Simulation summary

a-InAsSe (atomic ratio In:As:Se = 9:40:51) by r²SCAN+rVV10 (remark: a learned potential made the glass; this method failed its lab check; its conductivities tend to be low) → Allen-Feldman thermal conductivity (600 K) 0.168 W/(m K)
a-GeTeSe (atomic ratio Ge:Te:Se = 11:23:66) by r²SCAN+rVV10 (remark: a learned potential made the glass; this method failed its lab check; its conductivities tend to be low) → Allen-Feldman thermal conductivity (100 K) 0.120 W/(m K), Allen-Feldman thermal conductivity (150 K) 0.124 W/(m K), Allen-Feldman thermal conductivity (200 K) 0.126 W/(m K), Allen-Feldman thermal conductivity (250 K) 0.127 W/(m K), Allen-Feldman thermal conductivity (400 K) 0.128 W/(m K), Allen-Feldman thermal conductivity (500 K) 0.128 W/(m K)
a-GeSe (atomic ratio Ge:Se = 34:66) by r²SCAN+rVV10 (remark: a learned potential made the glass; this method failed its lab check; its conductivities tend to be low) → Allen-Feldman thermal conductivity (100 K) 0.140 W/(m K), Allen-Feldman thermal conductivity (150 K) 0.151 W/(m K), Allen-Feldman thermal conductivity (200 K) 0.156 W/(m K), Allen-Feldman thermal conductivity (250 K) 0.159 W/(m K), Allen-Feldman thermal conductivity (400 K) 0.162 W/(m K), Allen-Feldman thermal conductivity (500 K) 0.163 W/(m K)
a-Hf–Mg–Zr–O–N (17.6 at.% Hf, 15.3 at.% Mg, 6.3 at.% Zr, 56.6 at.% O and 4.3 at.% N) by r²SCAN+rVV10 (remark: a learned potential made the glass; this method failed its lab check; its conductivities tend to be low) → Allen-Feldman thermal conductivity (600 K) 1.02 W/(m K)
a-InSiSe (atomic ratio In:Si:Se = 19:17:64) by r²SCAN+rVV10 (remark: a learned potential made the glass; this method failed its lab check; its conductivities tend to be low) → Allen-Feldman thermal conductivity (600 K) 0.165 W/(m K)
a-BN:H (68 at.% B, 5 at.% N and 27 at.% H, 1.881 g/cc) by r²SCAN+rVV10 (remark: a learned potential made the glass; the alloy has partly unmixed; this method failed its lab check; its conductivities tend to be low) → Allen-Feldman thermal conductivity (100 K) 0.329 W/(m K), Allen-Feldman thermal conductivity (150 K) 0.522 W/(m K), Allen-Feldman thermal conductivity (200 K) 0.688 W/(m K), Allen-Feldman thermal conductivity (250 K) 0.824 W/(m K), Allen-Feldman thermal conductivity (400 K) 1.08 W/(m K), Allen-Feldman thermal conductivity (500 K) 1.18 W/(m K)
a-Hf23.8Al8.3Mg4O64 by r²SCAN+rVV10 (remark: a learned potential made the glass; this method failed its lab check; its conductivities tend to be low) → Allen-Feldman thermal conductivity (100 K) 0.393 W/(m K), Allen-Feldman thermal conductivity (150 K) 0.563 W/(m K), Allen-Feldman thermal conductivity (200 K) 0.698 W/(m K), Allen-Feldman thermal conductivity (250 K) 0.798 W/(m K), Allen-Feldman thermal conductivity (400 K) 0.964 W/(m K), Allen-Feldman thermal conductivity (500 K) 1.02 W/(m K)
a-Ta16.1Bi9.7Ti6.5O67.7 by r²SCAN+rVV10 (remark: a learned potential made the glass; this method failed its lab check; its conductivities tend to be low) → Allen-Feldman thermal conductivity (100 K) 0.330 W/(m K), Allen-Feldman thermal conductivity (150 K) 0.453 W/(m K), Allen-Feldman thermal conductivity (200 K) 0.546 W/(m K), Allen-Feldman thermal conductivity (250 K) 0.614 W/(m K), Allen-Feldman thermal conductivity (400 K) 0.729 W/(m K), Allen-Feldman thermal conductivity (500 K) 0.766 W/(m K)
a-AsTe (atomic ratio As:Te = 33:67) by r²SCAN+rVV10 (remark: a learned potential made the glass; this method failed its lab check; its conductivities tend to be low) → Allen-Feldman thermal conductivity (100 K) 0.130 W/(m K), Allen-Feldman thermal conductivity (150 K) 0.134 W/(m K), Allen-Feldman thermal conductivity (200 K) 0.136 W/(m K), Allen-Feldman thermal conductivity (250 K) 0.137 W/(m K), Allen-Feldman thermal conductivity (400 K) 0.138 W/(m K), Allen-Feldman thermal conductivity (500 K) 0.138 W/(m K)
amorphous Al73Zr27 oxide by r²SCAN+rVV10 (remark: a learned potential made the glass; this method failed its lab check; its conductivities tend to be low) → Allen-Feldman thermal conductivity (100 K) 0.498 W/(m K), Allen-Feldman thermal conductivity (150 K) 0.771 W/(m K), Allen-Feldman thermal conductivity (200 K) 0.983 W/(m K), Allen-Feldman thermal conductivity (250 K) 1.14 W/(m K), Allen-Feldman thermal conductivity (400 K) 1.40 W/(m K), Allen-Feldman thermal conductivity (500 K) 1.49 W/(m K)
a-Zn30.4In15.7O53.9 by r²SCAN+rVV10 (remark: a learned potential made the glass; this method failed its lab check; its conductivities tend to be low) → Allen-Feldman thermal conductivity (100 K) 0.466 W/(m K), Allen-Feldman thermal conductivity (150 K) 0.595 W/(m K), Allen-Feldman thermal conductivity (200 K) 0.681 W/(m K), Allen-Feldman thermal conductivity (250 K) 0.738 W/(m K), Allen-Feldman thermal conductivity (400 K) 0.824 W/(m K), Allen-Feldman thermal conductivity (500 K) 0.848 W/(m K)
amorphous Ta87Ti13 oxide by r²SCAN+rVV10 (remark: a learned potential made the glass; this method failed its lab check; its conductivities tend to be low) → Allen-Feldman thermal conductivity (100 K) 0.366 W/(m K), Allen-Feldman thermal conductivity (150 K) 0.498 W/(m K), Allen-Feldman thermal conductivity (200 K) 0.592 W/(m K), Allen-Feldman thermal conductivity (250 K) 0.662 W/(m K), Allen-Feldman thermal conductivity (400 K) 0.782 W/(m K), Allen-Feldman thermal conductivity (500 K) 0.822 W/(m K)
amorphous Sb45Ag5Se50 by r²SCAN+rVV10 (remark: a learned potential made the glass; this method failed its lab check; its conductivities tend to be low) → Allen-Feldman thermal conductivity (100 K) 0.153 W/(m K), Allen-Feldman thermal conductivity (150 K) 0.162 W/(m K), Allen-Feldman thermal conductivity (200 K) 0.166 W/(m K), Allen-Feldman thermal conductivity (250 K) 0.168 W/(m K), Allen-Feldman thermal conductivity (400 K) 0.170 W/(m K), Allen-Feldman thermal conductivity (500 K) 0.171 W/(m K)
a-GeSbTeS (atomic ratio Ge:Sb:Te:S = 33:26:30:11) by r²SCAN+rVV10 (remark: a learned potential made the glass; this method failed its lab check; its conductivities tend to be low) → Allen-Feldman thermal conductivity (600 K) 0.166 W/(m K)
amorphous Ta66Bi14La12Zr8 oxide by r²SCAN+rVV10 (remark: a learned potential made the glass; this method failed its lab check; its conductivities tend to be low) → Allen-Feldman thermal conductivity (600 K) 0.787 W/(m K)
a-La32.1Zr6.6O61.3 by r²SCAN+rVV10 (remark: a learned potential made the glass; this method failed its lab check; its conductivities tend to be low) → Allen-Feldman thermal conductivity (100 K) 0.443 W/(m K), Allen-Feldman thermal conductivity (150 K) 0.582 W/(m K), Allen-Feldman thermal conductivity (200 K) 0.671 W/(m K), Allen-Feldman thermal conductivity (250 K) 0.727 W/(m K), Allen-Feldman thermal conductivity (400 K) 0.807 W/(m K), Allen-Feldman thermal conductivity (500 K) 0.829 W/(m K)
a-Al–Y–O–N (21.6 at.% Al, 21.6 at.% Y, 40.3 at.% O and 16.4 at.% N) by r²SCAN+rVV10 (remark: a learned potential made the glass; this method failed its lab check; its conductivities tend to be low) → Allen-Feldman thermal conductivity (100 K) 0.435 W/(m K), Allen-Feldman thermal conductivity (150 K) 0.611 W/(m K), Allen-Feldman thermal conductivity (200 K) 0.737 W/(m K), Allen-Feldman thermal conductivity (250 K) 0.827 W/(m K), Allen-Feldman thermal conductivity (400 K) 0.973 W/(m K), Allen-Feldman thermal conductivity (500 K) 1.02 W/(m K)
a-La–Si–Al–O–N (14.1 at.% La, 13.3 at.% Si, 11.7 at.% Al, 51.7 at.% O and 9.1 at.% N) by r²SCAN+rVV10 (remark: a learned potential made the glass; this method failed its lab check; its conductivities tend to be low) → Allen-Feldman thermal conductivity (100 K) 0.370 W/(m K), Allen-Feldman thermal conductivity (150 K) 0.509 W/(m K), Allen-Feldman thermal conductivity (200 K) 0.607 W/(m K), Allen-Feldman thermal conductivity (250 K) 0.677 W/(m K), Allen-Feldman thermal conductivity (400 K) 0.794 W/(m K), Allen-Feldman thermal conductivity (500 K) 0.833 W/(m K)
a-Al20.7Y9.2Si8.4O61.7 by r²SCAN+rVV10 (remark: a learned potential made the glass; this method failed its lab check; its conductivities tend to be low) → Allen-Feldman thermal conductivity (600 K) 1.18 W/(m K)
a-In29.4Si6.5Ge2.3O61.8 by r²SCAN+rVV10 (remark: a learned potential made the glass; this method failed its lab check; its conductivities tend to be low) → Allen-Feldman thermal conductivity (100 K) 0.413 W/(m K), Allen-Feldman thermal conductivity (150 K) 0.528 W/(m K), Allen-Feldman thermal conductivity (200 K) 0.604 W/(m K), Allen-Feldman thermal conductivity (250 K) 0.655 W/(m K), Allen-Feldman thermal conductivity (400 K) 0.733 W/(m K), Allen-Feldman thermal conductivity (500 K) 0.756 W/(m K)
amorphous B37H32C31 at 2.208 g/cm³ by r²SCAN+rVV10 (remark: a learned potential made the glass; the glass is under strong stress; this method failed its lab check; its conductivities tend to be low) → Allen-Feldman thermal conductivity (100 K) 0.420 W/(m K), Allen-Feldman thermal conductivity (150 K) 0.721 W/(m K), Allen-Feldman thermal conductivity (200 K) 0.985 W/(m K), Allen-Feldman thermal conductivity (250 K) 1.20 W/(m K), Allen-Feldman thermal conductivity (400 K) 1.64 W/(m K), Allen-Feldman thermal conductivity (500 K) 1.80 W/(m K)
amorphous Al53Ti47 oxide by r²SCAN+rVV10 (remark: a learned potential made the glass; this method failed its lab check; its conductivities tend to be low) → Allen-Feldman thermal conductivity (600 K) 1.60 W/(m K)
a-Sn25.2Al9.8O65 by r²SCAN+rVV10 (remark: a learned potential made the glass; this method failed its lab check; its conductivities tend to be low) → Allen-Feldman thermal conductivity (100 K) 0.415 W/(m K), Allen-Feldman thermal conductivity (150 K) 0.577 W/(m K), Allen-Feldman thermal conductivity (200 K) 0.695 W/(m K), Allen-Feldman thermal conductivity (250 K) 0.780 W/(m K), Allen-Feldman thermal conductivity (400 K) 0.920 W/(m K), Allen-Feldman thermal conductivity (500 K) 0.964 W/(m K)
amorphous Zn46Sn23Ge17W14 oxide by r²SCAN+rVV10 (remark: a learned potential made the glass; this method failed its lab check; its conductivities tend to be low) → Allen-Feldman thermal conductivity (100 K) 0.392 W/(m K), Allen-Feldman thermal conductivity (150 K) 0.504 W/(m K), Allen-Feldman thermal conductivity (200 K) 0.576 W/(m K), Allen-Feldman thermal conductivity (250 K) 0.625 W/(m K), Allen-Feldman thermal conductivity (400 K) 0.703 W/(m K), Allen-Feldman thermal conductivity (500 K) 0.728 W/(m K)
a-Zr20.8La15.1O64.2 by r²SCAN+rVV10 (remark: a learned potential made the glass; this method failed its lab check; its conductivities tend to be low) → Allen-Feldman thermal conductivity (600 K) 0.940 W/(m K)
a-Ti20.3Zr13O66.7 by r²SCAN+rVV10 (remark: a learned potential made the glass; this method failed its lab check; its conductivities tend to be low) → Allen-Feldman thermal conductivity (100 K) 0.505 W/(m K), Allen-Feldman thermal conductivity (150 K) 0.741 W/(m K), Allen-Feldman thermal conductivity (200 K) 0.913 W/(m K), Allen-Feldman thermal conductivity (250 K) 1.04 W/(m K), Allen-Feldman thermal conductivity (400 K) 1.23 W/(m K), Allen-Feldman thermal conductivity (500 K) 1.30 W/(m K)
a-GeAsTeSe (atomic ratio Ge:As:Te:Se = 10:5:40:45) by r²SCAN+rVV10 (remark: a learned potential made the glass; this method failed its lab check; its conductivities tend to be low) → Allen-Feldman thermal conductivity (100 K) 0.119 W/(m K), Allen-Feldman thermal conductivity (150 K) 0.124 W/(m K), Allen-Feldman thermal conductivity (200 K) 0.125 W/(m K), Allen-Feldman thermal conductivity (250 K) 0.126 W/(m K), Allen-Feldman thermal conductivity (400 K) 0.127 W/(m K), Allen-Feldman thermal conductivity (500 K) 0.128 W/(m K)
a-SiN0.25 (2.373 g/cc) by r²SCAN+rVV10 (remark: a learned potential made the glass; this method failed its lab check; its conductivities tend to be low) → Allen-Feldman thermal conductivity (600 K) 0.838 W/(m K)
a-SbPSe (atomic ratio Sb:P:Se = 40:9:51) by r²SCAN+rVV10 (remark: a learned potential made the glass; this method failed its lab check; its conductivities tend to be low) → Allen-Feldman thermal conductivity (600 K) 0.177 W/(m K)
a-InSiTe (atomic ratio In:Si:Te = 11:21:68) by r²SCAN+rVV10 (remark: a learned potential made the glass; this method failed its lab check; its conductivities tend to be low) → Allen-Feldman thermal conductivity (100 K) 0.105 W/(m K), Allen-Feldman thermal conductivity (150 K) 0.109 W/(m K), Allen-Feldman thermal conductivity (200 K) 0.111 W/(m K), Allen-Feldman thermal conductivity (250 K) 0.112 W/(m K), Allen-Feldman thermal conductivity (400 K) 0.113 W/(m K), Allen-Feldman thermal conductivity (500 K) 0.113 W/(m K)
a-Nb19.4Ti6.2Ta3.8O70.5 by r²SCAN+rVV10 (remark: a learned potential made the glass; this method failed its lab check; its conductivities tend to be low) → Allen-Feldman thermal conductivity (100 K) 0.398 W/(m K), Allen-Feldman thermal conductivity (150 K) 0.546 W/(m K), Allen-Feldman thermal conductivity (200 K) 0.649 W/(m K), Allen-Feldman thermal conductivity (250 K) 0.724 W/(m K), Allen-Feldman thermal conductivity (400 K) 0.849 W/(m K), Allen-Feldman thermal conductivity (500 K) 0.890 W/(m K)
a-GeSiSeS (atomic ratio Ge:Si:Se:S = 16:24:16:44) by r²SCAN+rVV10 (remark: a learned potential made the glass; this method failed its lab check; its conductivities tend to be low) → Allen-Feldman thermal conductivity (100 K) 0.159 W/(m K), Allen-Feldman thermal conductivity (150 K) 0.177 W/(m K), Allen-Feldman thermal conductivity (200 K) 0.187 W/(m K), Allen-Feldman thermal conductivity (250 K) 0.194 W/(m K), Allen-Feldman thermal conductivity (400 K) 0.203 W/(m K), Allen-Feldman thermal conductivity (500 K) 0.205 W/(m K)